optB88-vdW//rev-vdW-DF2 gives the decomposition of surface-bound RuOF2 to surface-bound RuF2 and oxygen adatom on Ru(0001) (remark: this method puts whole depositions too far uphill) a reaction energy (each species adsorbed separately) of -0.56 eV.
rev-vdW-DF2 predicts that CH2NH* → CH2* + NH* on Al-terminated Al3Ta(110) (remark: not checked against measurements) has a reaction energy (each species adsorbed separately) of -0.89 eV.
r2SCAN+rVV10 gives the reaction [C2H5S]* + Ru(tmm)(CO)3 → [C2H5S]Ru(tmm)(CO)2* + CO (Ru(tmm)(CO)3 = tricarbonyl(trimethylenemethane)ruthenium) at a full inhibitor layer of ethanethiol (bound by EtSH → C2H5S* + ½ H2; 6.1 per nm²), less one molecule per cell, on clean (111) surface of copper (1.48 nm² cell) (remark: not checked against measurements) a reaction energy (from the separated reactants to the adsorbed products) of 0.92 eV and a reaction energy (from the separated reactants to the separated products) of 1.02 eV.
ωB97M-V//r2SCAN+rVV10 predicts that the reaction O-H* + SiH(NMe2)3 → O-SiH(NMe2)2* + HNMe2 (SiH(NMe2)3 = tris(dimethylamino)silane) at a full inhibitor layer of (dimethylamino)trimethylsilane (bound by SiMe3(NMe2) + H* → SiC3H9* + C2H7N; 2.8 per nm²) on a-SiO2 with a surface OH coverage of 4.1 per nm² (1.45 nm² cell) (remark: not checked against measurements; one patch of a glass that a learned potential made; the slab has a lower form) has a reaction energy (from the separated reactants to the separated products) of 0.10 eV.
r2SCAN+rVV10 predicts that the reaction MoOF4 → MoOF4* (between the inhibitors) at a full inhibitor layer of butanethiol (bound by BuSH → C4H9S* + ½ H2; 5.6 per nm²), less one molecule per cell, on clean (100) surface of TiN (1.78 nm² cell) (remark: not checked against measurements; other bonds change too; the reference layer relaxed to a lower form) has a reaction energy (from the separated reactants to the adsorbed products) of -2.17 eV.
optB88-vdW//r2SCAN+rVV10 gives the reaction O-H* + HfCp2Me2 → O-Hf(C5H5)Me2* + CpH (HfCp2Me2 = bis(cyclopentadienyl)dimethylhafnium) at a full inhibitor layer of trimethoxy(propyl)silane (bound by Si(nPr)(OMe)3 + H* → SiC5H13O2* + CH4O; 2.5 per nm²), less one molecule per cell, on a-HfO2 with a surface OH coverage of 6.7 per nm² (1.19 nm² cell) (remark: not checked against measurements; one patch of a glass that a learned potential made) a reaction energy (from the separated reactants to the adsorbed products) of -0.45 eV and a reaction energy (from the separated reactants to the separated products) of -0.11 eV.
optB88-vdW//rev-vdW-DF2 gives the reaction Ta(N(CH3)2)2(NH)* → Ta(N(CH3)2)(NH)* + N(CH3)2* on N-terminated ε-TaN(10-11) (remark: this method puts whole depositions too far uphill) a reaction energy (each species adsorbed separately) of 0.33 eV.
optB88-vdW//rev-vdW-DF2 gives scission of surface-bound C2H5 into surface-bound CH3 and CH2 on Mo(110) (remark: not checked against measurements) a reaction energy (each species adsorbed separately) of -0.35 eV.
HSE06-D3(BJ)//r2SCAN+rVV10 with a CCSD(T) cluster correction gives the etch step (*Si)GeH2(OH) → *SiH + GeH(OH)(g) (GeH(OH) leaving) on hydrogen-terminated silicon (111) with one Si-H bond per top-layer atom (1.15 nm² cell) (remark: r2SCAN+rVV10 missed its lab check on desorption) a reaction energy (to the separated products) of 1.44 eV and a desorption energy of the gaseous product of 0.33 eV.
r2SCAN+rVV10//rev-vdW-DF2 gives SiF2N(CH3)2* dissociation to N(CH3)2* and SiF2* on the silicon-terminated (021) surface of C49-phase TiSi2 (a < c < b setting) (remark: not checked against measurements) a reaction energy (each species adsorbed separately) of -0.31 eV.
RPBE//rev-vdW-DF2 predicts that the reaction BO* → B* + O* on Al-terminated Al3Ti(110) (remark: not checked against measurements; the surface itself rearranges) has a reaction energy (each species adsorbed separately) of 0.58 eV.
r2SCAN+rVV10 predicts that the reaction N (adatom) + As (top layer) → N (top layer) + As (adatom) (an adatom's exchange into the top layer) on clean InAs (110) facet (1.57 nm² cell) (remark: not checked against measurements) has a reaction energy of 0.49 eV and a reaction energy (to the product, at the best site found) of 0.04 eV.
RPBE//rev-vdW-DF2 gives the reaction AlF* + H* → Al* + HF* on Rh(211) (remark: this method puts whole depositions too far uphill) a reaction energy (each species adsorbed separately) of 1.88 eV.
optB88-vdW//rev-vdW-DF2 predicts that the decomposition of surface-bound AlH3Cl to surface-bound AlH3 and chlorine adatom on W(110) (remark: this method puts whole depositions too far uphill) has a reaction energy (each species adsorbed separately) of 0.02 eV.
r2SCAN on r2SCAN+rVV10 geometries gives the reaction Si-O + H2O → Si-OH + H-O of one molecule with one Si-O bond in amorphous Si-O-C network in which 9% of the atoms are C and none are H (model stoichiometry Si42C10O64) (at one 1.67 Å bond picked for a low transition state, with the attacked Si bonded to 4 O, and the leaving O to 2 Si at an angle of 133° to the bond) (remark: the same calculation in r2SCAN+rVV10 missed its lab check on reaction energies; the glass is a bond-switching model) a reaction energy (from the free gas and the empty glass, negative if favourable) of -1.48 eV.
rev-vdW-DF2 predicts that the surface reaction H2* + Cl* → HCl* + H* on the Si-terminated tetragonal WSi2(112) surface (remark: not checked against measurements) has a reaction energy (each species adsorbed separately) of 0.76 eV.
rev-vdW-DF2 predicts that the reaction Ir(acac)3* → Ir(CH3C(O)CC(CH3)O)(acac)2* + H* on Ir(211) (acac: acetylacetonate) (remark: this method puts whole depositions too far uphill) has a reaction energy (each species adsorbed separately) of -1.62 eV.
ωB97M-V//r2SCAN+rVV10 predicts that the reaction O-H* + Mo(NtBu)2(NMe2)2 → O-Mo(NtBu)2(NMe2)* + HNMe2 (Mo(NtBu)2(NMe2)2 = bis(tert-butylimido)bis(dimethylamido)molybdenum) at a full inhibitor layer of acetylacetone (enol) (bound by Hacac + OH* → C5H7O2* + H2O; 3.6 per nm²) on a-Al2O3 with a surface OH coverage of 7.2 per nm² (1.11 nm² cell) (remark: not checked against measurements; a surface atom is drawn up, over an unknown barrier; one patch of a glass that a learned potential made; the slab has a lower form) has a reaction energy (from the separated reactants to the adsorbed products) of -0.19 eV and a reaction energy (from the separated reactants to the separated products) of -0.48 eV.
rev-vdW-DF2 gives the elementary step *Si2H6 + *Cl → *SiH3SiH2 + *HCl on the Si-terminated RhSi(011) surface (MnP structure, b < a < c) (remark: not checked against measurements; an adsorbate has partly split) a reaction energy (each species adsorbed separately) of 0.22 eV.
optB88-vdW//rev-vdW-DF2 gives the reaction MoO(OH)* + H* → MoO* + H2O* on Mo/Si-terminated tetragonal MoSi2(110) (remark: this method puts whole depositions too far uphill) a reaction energy (each species adsorbed separately) of 1.61 eV.
optB88-vdW//rev-vdW-DF2 gives the surface reaction chain-C6(ads) → CCCCC(ads) + C(ads) on the Si-terminated (111) surface of NiSi2 (chain-C6: a chain of bare carbon atoms) (remark: not checked against measurements; the surface itself rearranges) a reaction energy (each species adsorbed separately) of 1.87 eV.